DFT results

formula & symmetry & method & result \\
\hline
As1 O5 Sc1 Sr1 & C2/c & r2SCAN meta-GGA & bulk modulus divided by modulus of rigidity 2.62; longitudinal elastic wave velocity (v$_{l}$) 5.82 km/s; transverse acoustic velocity 2.93 km/s; Debye-averaged speed of sound 3.29 km/s; Debye temperature θ$_{D}$ 408 K; minimum phonon thermal conductivity 1.1 W/m-K \\
Fe1 Li1 O6 Se2 & I$\bar{4}$2d & r²SCAN+U & V/N 14.3 Å3/atom \\
Rh7 Y1 & Fm$\bar{3}$m & r2SCAN meta-GGA & V$_{zz}$(Y) 0.00 ×10²¹ V/m² \\
At1 F1 O1 Ra2 & C2/m & r²SCAN+rVV10 & b-axis hole effective mass 2.0 m0 \\
Mo7 Nb3 & C2/m & r2SCAN meta-GGA & 4d orbital population per Nb atom (occupied states) 4.2; normalized first moment of the occupied Nb 4d projected density of states about E$_{F}$ -2.40 eV; 4d orbital population per Mo atom (occupied states) 5.2; normalized first moment of the occupied Mo 4d projected density of states about E$_{F}$ -2.46 eV \\
Cs2 La1 Se4 Y1 & P$\bar{3}$m1 & r²SCAN+SOC & SOC-induced valence-band spin splitting 0.00 meV; α (VB spin splitting) 0.00 eV Å; spin splitting Δ$_{CB}$ 0.00 meV; CB spin-splitting coefficient α 0.00 eV Å \\
Ba1 Li2 Si1 & Pmmn & r2SCAN meta-GGA & V$_{zz}$(Li) 0.31 ×10²¹ V/m²; quadrupole asymmetry parameter for lithium 0.07; magnitude of the Li quadrupole coupling constant 0.302 MHz; highest NQR transition frequency for Li 0.151 MHz; V$_{zz}$(Ba) 3.43 ×10²¹ V/m²; quadrupole asymmetry parameter for barium 0.50 \\
BaMg8Zn4 & I4/mmm & r2SCAN meta-GGA & g(E$_{F}$) 0.37 per eV per atom \\
C2 S1 Si1 Zr4 & P$\bar{6}$m2 & r2SCAN meta-GGA & real part ε$_{1}$ of the complex permittivity for 633 nm light -3.5; absorptive part ε$_{2}$ of the complex permittivity for 633 nm light 17 \\
Au1 Ba6 Rh1 Sr2 & Fm$\bar{3}$m & r2SCAN meta-GGA & volume-normalized absorption cross section of a small nanosphere in water (400–700 nm) 38 μm²/μm³; volume-normalized absorption cross section of a small nanosphere in water (700–1350 nm) 9.0 μm²/μm³ \\
Al5 Ni6 Zn1 & Cmmm & r2SCAN meta-GGA & 3d orbital population per Ni atom (occupied states) 9.0; normalized first moment of the occupied Ni 3d projected density of states about E$_{F}$ -2.30 eV; 3d orbital population per Zn atom (occupied states) 9.9; normalized first moment of the occupied Zn 3d projected density of states about E$_{F}$ -7.62 eV; 3p orbital population per Al atom (occupied states) 2.5; normalized first moment of the occupied Al 3p projected density of states about E$_{F}$ -4.51 eV \\
Li1 Pa1 Pb1 S4 & Imma & r²SCAN+rVV10 & mean Li Bader volume 4.4 Å^3; mean Pb Bader volume 24.0 Å^3; mean Pa Bader volume 18.9 Å^3; mean S Bader volume 34.2 Å^3 \\